{"formula": "V_O–2H complex near the interface of a-La2O3 on a-SiO2", "case": "distance from interface 1 into the amorphous SiO2: 1.6 Å", "xc": "TASK", "remark": "one site in one model; the passivant doesn't stay bonded at the defect; the defect moves or rebonds away from this site; an unsure charge correction; its depth differs with its charge; the same calculation in HSE06 missed its lab check", "(+4/0) charge transition level above the a-La2O3 VBM [eV]": 2.44}